Simulation summary

CaIrB (C2/m), (100) surface, 10.4 Å film; HSE06; electronic DOS in a window of about ±0.2 eV centered on the Fermi energy: 0.241 states/eV per atom
Pd2In3 (P4/mbm); r²SCAN; electronic DOS in a window of about ±0.2 eV centered on the Fermi energy: 0.353 states/eV per atom
(110) ScHfCuGa surface (F-43m), 4.6 Å thick; GGA-PBEsol; electronic DOS in a window of about ±0.2 eV centered on the Fermi energy: 1.421 states/eV per atom; maximum atom-resolved spin moment: 0.000 μB
HfTaSe (P4/nmm); HSE03; electronic DOS in a window of about ±0.2 eV centered on the Fermi energy: 0.508 states/eV per atom
(10-10) Ti2Ge surface (P-62m), 11.9 Å thick; r2SCAN+SOC; electronic DOS in a window of about ±0.2 eV centered on the Fermi energy: 0.897 states/eV per atom
(110) Ti3WIr2 surface (P4/mmm), 8.8 Å thick; GGA-PBEsol; electronic DOS in a window of about ±0.2 eV centered on the Fermi energy: 0.919 states/eV per atom
(100) HfNb2VC4 surface (I4/mmm), 6.6 Å thick; GGA-PBEsol; electronic DOS in a window of about ±0.2 eV centered on the Fermi energy: 0.398 states/eV per atom
(100) HfTi2N surface (Cmmm), 11.4 Å thick; GGA-PBEsol; electronic DOS in a window of about ±0.2 eV centered on the Fermi energy: 0.766 states/eV per atom